Simulation summary

[DFT (r2SCAN)] CaCN2 (R-3m): formation energy from the elements = -1.0 eV per atom; vs lab value: formation enthalpy -83.8 kcal/mol (298 K)
[DFT (r2SCAN)] AgPb2Nb3O10 (I4_1/amd): formation energy from the elements = -2.3 eV per atom
[DFT (r2SCAN)] Mo3Ga2N (P4_132): formation energy from the elements = -0.2 eV per atom
[DFT (r2SCAN)] Ba3Be2ZnSi3 (P-62m): formation energy from the elements = -0.3 eV per atom
[r²SCAN+rVV10] Ga5As4 (I-4m2): formation energy from the elements = -0.3 eV per atom
[DFT (r2SCAN)] Ca15Ti15Tc2O48 (P1): formation energy from the elements = -3.3 eV per atom
[DFT (r2SCAN)] Y6ScZr3Pt6 (P312): formation energy from the elements = -1.0 eV per atom
[DFT (r2SCAN)] Ca4Au2Se3 (P-3m1): formation energy from the elements = -1.7 eV per atom
[r²SCAN+rVV10] Cs2PtAu2 (Cmce): formation energy from the elements = -0.3 eV per atom
[r²SCAN+rVV10] SnGeAsTe (P4/mmm): formation energy from the elements = 0.0 eV per atom
[r²SCANh] Y3AlO6 (R-3): formation energy from the elements = -3.7 eV per atom
[DFT (r2SCAN)] RbLuO2 (P6_3/mmc): formation energy from the elements = -2.9 eV per atom
[r²SCAN+U+rVV10] inverse spinel CuGa2O4 (Imma): formation energy from the elements = -1.8 eV per atom; vs lab value: CuGa2O4 (Fd-3m): formation enthalpy -1228 kJ/mol (298 K)
[DFT (r2SCAN)] MnRhSb (P4/nmm): formation energy from the elements = -0.4 eV per atom
[DFT (r2SCAN)] CaGd5Y2N8 (I4/mmm): formation energy from the elements = -1.7 eV per atom
[DFT (r2SCAN)] LiZr3Au2N (Fd-3m): formation energy from the elements = -0.9 eV per atom
[DFT (r2SCAN)] Ta2Co2GeSi (P-4m2): formation energy from the elements = -0.5 eV per atom
[r²SCAN+rVV10] GeSi (P-6m2): formation energy from the elements = 0.0 eV per atom
[r²SCAN+D4] Li14Pt5B10C10 (R-3m): formation energy from the elements = -0.5 eV per atom
[DFT (r2SCAN)] Sc7HfV7O28(CO4) (Fmm2): formation energy from the elements = -3.0 eV per atom
[r²SCAN+rVV10] Cu3Be3AlSiTe8 (P-4): formation energy from the elements = -0.3 eV per atom
[DFT (r2SCAN)] La2N3 (Cmcm): formation energy from the elements = -1.2 eV per atom
[hybrid DFT (HSE06)] CrVO3 (R-3): formation energy from the elements = -2.6 eV per atom
[DFT (r2SCAN)] Ba4TcO6 (R-3c): formation energy from the elements = -2.6 eV per atom
[r²SCAN+rVV10] TiZnAl17As19 (P1): formation energy from the elements = -0.6 eV per atom
[r²SCAN+rVV10] CuBe2InTe4 (I-4): formation energy from the elements = -0.4 eV per atom
[DFT (r2SCAN)] ZnSc3N2 (P6_3/mmc): formation energy from the elements = -1.5 eV per atom
[r²SCAN+rVV10] Zn3Ga2Al4Se12 (C2): formation energy from the elements = -0.9 eV per atom
[r²SCAN+U] ZnV2O4(OH)2 (Pnma): formation energy from the elements = -2.0 eV per atom
[r²SCAN+rVV10] TlAs (P-3m1): formation energy from the elements = 0.0 eV per atom
[DFT (r2SCAN)] SrCa8N6 (C2/m): formation energy from the elements = -0.9 eV per atom
[DFT (r2SCAN)] LuSc2N (P6_3/mmc): formation energy from the elements = -1.0 eV per atom